First-principles data

According to GGA-PBEsol, CaCdS2O8 in Amm2 has a bulk modulus of 74 GPa.
According to PET-OMat-S+D3(BJ) (machine-learned potential), bromine-site tellurium (next to 2 Hg) in tetragonal ordered Cd0.5Hg0.5Br2 in No. 115 (+0.75% biaxial strain in the (001) plane, 1/16 doping) has a substitution energy of 1.71 eV.
According to PBE+D4, the (110) surface of Hg2SeTe in Pmc21 (7.7 Å film) has an ionization energy of 5.03 eV.
According to GGA-PBE, BaCaZnN2 in Cmcm has a density of 4.535 g/cm³, a mean distance to the nearest neighbour of 2.110 Å, a lattice constant a of 5.647 Å, a lattice constant b of 12.89 Å, a lattice constant c of 5.449 Å and a mean distance from Ca to its 5 nearest neighbours of 2.695 Å.